RbMgCrBr6, (11-20) thin film, around 10 Å in thickness by WC → ionization energy 6.1 eV
Hf5CuZn4 [P4/mmm], (110) surface, 9.2 Å film by HSEsol → work function 4.4 eV
MgZr2Pt, (110) thin film, around 12 Å in thickness by r2SCAN meta-GGA → work function 3.9 eV
ScRhCuSi2 [#119], neutral silicon antisite on the rhodium site (Si_Rh), 25-atom host supercell by vdW-DF-C09 → density of states within about 0.4 eV of the Fermi level 0.463 states/eV per atom
NaInGe [#216], neutral native germanium interstitial (Ge_i), 24-atom host supercell by DFT-LDA → density of states within about 0.4 eV of the Fermi level 0.221 states/eV per atom
NiAgCu2In2 [#156], gold-for-silver substitution (Au_Ag), 1/6 substitution by MACE-MPA-0 (machine-learned potential) → substitution energy -0.3 eV
SrVP2O8 [#12], neutral vacancy on the oxygen sublattice (v_O) (site 3 of 3), 48-atom host supercell by BEEF-vdW → net spin moment of the cell 4.001 μB, largest spin moment on one atom 0.987 μB
Sr3Pb5O8 [Cm] by vdW-DF-C09 (remark: doubtful: it includes the strain energy of another functional's geometry) → formation energy -1.9 eV/atom
(100) W5Mo surface [#12], 18.9 Å thick film by GGA-PBEsol (remark: doubtful: this method may have relaxed the cell to another structure than the given one) → density of states within about 0.2 eV of the Fermi level 0.733 states/eV per atom
Sc5BiSe4 [Immm], neutral Se vacancy (site 2 of 2), 30-atom cell by r2SCAN meta-GGA → density of states within about 0.4 eV of the Fermi level 0.590 states/eV per atom
SrIr2In2 [#139], germanium-for-indium substitution (Ge_In), 1/10 substitution by r2SCAN meta-GGA → substitution energy -0.2 eV
(001) MgHfSb surface [#129], 14.7 Å thick film by r2SCAN meta-GGA → mean distance to the nearest neighbour 2.985 Å, distance between the film's outermost nuclei 11.93 Å, shortest distance between two atoms 2.889 Å
Ni15Sn4Sb [#123] by GGA-PBEsol (remark: doubtful: the average over energy may be far from the value at the Fermi level itself, and can even change the other way) → density of states within about 0.4 eV of the Fermi level 0.648 states/eV per atom
Heusler LiIrGa2, neutral gallium antisite on the iridium site (Ga_Ir), 32-atom host supercell by SCAN → density of states within about 0.4 eV of the Fermi level 0.321 states/eV per atom
YMn4Al8 [#139], iron-for-manganese substitution (Fe_Mn), 12.5% Fe substitution by DFT-LDA → density of states within about 0.4 eV of the Fermi level 0.774 states/eV per atom, spin polarisation near the Fermi level -8.95 %, net spin moment of the cell 14.54 μB, largest spin moment on one atom 2.002 μB
RbHg2InTe4 [#23] by HSE06 hybrid DFT → calculated band gap 2.1 eV
MgSnPAs [#24] by RS-DDH → calculated widest gap near the Fermi level 1.571 eV, calculated gap between filled and empty levels 1.571 eV
Rb2Sn2O3 [#166], bismuth-for-tin substitution (Bi_Sn), 12.5% Bi substitution by B3LYP (remark: doubtful) → net spin moment of the cell 0.500 μB, largest spin moment on one atom 0.112 μB
(110) Nb4Ru5Ni surface [#12], 8.0 Å thick film by GGA-PBEsol → work function 4.2 eV
ZrV2Ga4 [I4/mmm], Sc substituting for Zr, 1 in 4 by r2SCAN meta-GGA → density of states within about 0.4 eV of the Fermi level 0.450 states/eV per atom
Mg6InSn [P4/mmm], Pb substituting for In, 1 in 8 by r2SCAN meta-GGA (remark: doubtful) → density of states within about 0.4 eV of the Fermi level 0.424 states/eV per atom
Ti3AlO [Cmcm], neutral Al-on-Ti antisite (15-fold site), 30-atom cell, from the pure elements by r2SCAN meta-GGA → formation energy 1.2 eV
Ba3Lu2O6 [I4/mmm], (101) surface, 4.2 Å film by HISS+SOC → calculated smallest direct gap 4.289 eV
ZrTa2C3 [#15], neutral tantalum antisite on the zirconium site (Ta_Zr), 36-atom host supercell by GGA-PBEsol → density of states within about 0.4 eV of the Fermi level 0.291 states/eV per atom
Al2S2Te [#109] by r2SCAN meta-GGA → elastic constant C33 57.32 GPa, elastic constant C44 24.90 GPa, Poisson's ratio (Hill average) 0.205, longitudinal speed of sound in a polycrystal 4.434 km/s, transverse speed of sound in a polycrystal 2.700 km/s, elastic Debye temperature 301.0 K
FePd3Cu [#63] by HSE06 hybrid DFT → density of states within about 0.2 eV of the Fermi level 0.299 states/eV per atom, spin polarisation near the Fermi level -30.95 %, largest spin moment on one atom 3.791 μB
Nb14VSn [#123], molybdenum-for-niobium substitution (Mo_Nb) (site 3 of 5), 1/28 substitution by r²SCAN+SOC → density of states within about 0.4 eV of the Fermi level 1.078 states/eV per atom
In3GaAs3Sb [P1], neutral As interstitial, 32-atom cell by TASK → net spin moment of the cell 1 μB, largest spin moment on one atom 0.210 μB
(100) LaRu2GeN surface [#63], 3.9 Å thick film by GGA-PBEsol → surface energy 1.7 J/m2
In12Ga3SiN14 [#82] by SCAN0 (remark: doubtful) → calculated widest gap near the Fermi level 1.010 eV, calculated gap between filled and empty levels 1.010 eV
Cs2PtHgBr6 [I4/mmm], (100) surface, 7.8 Å film by r2SCAN meta-GGA → surface energy 0.1 J/m2
gallium antimonide, (100) thin film, approx. thickness 14 Å, P instead of the outermost Sb by GGA-PBEsol → calculated band gap 0.0 eV